Simulation summary

rev-vdW-DF2 predicts that atomic H on F-precovered Mo(110) (10.7 F/nm²) (slab cell with a surface area of 1.12 nm²) (remark: the layer has a lower arrangement that the search missed) has a minimum adsorbate–surface H–Mo distance of 1.88 angstrom.